Simulation summary

Formula; Symmetry; Case; Functional; Remark; Result
Nd4SnBiON; Pmn21; (120) surface; r²SCAN; on (120), N next to Nd, H to N and Nd; "r2SCAN NH3* dissociation barrier 0.70 eV; E_TS(NH3 dissociation, r²SCAN) -0.38 eV"
MgSnS2; R-3m; -; HSE06; -; calculated minimum direct energy gap 1.43 eV